Calculated properties

Formula  Space group  System  Theory  Remark  Formation energy from the elements [eV atom⁻¹]
Hf2CoNiSi2Ge2  P1, triclinic  P1 ordering, 50% unlike pairs  optPBE-vdW  doubtful: it includes the strain energy of another functional's geometry  -0.4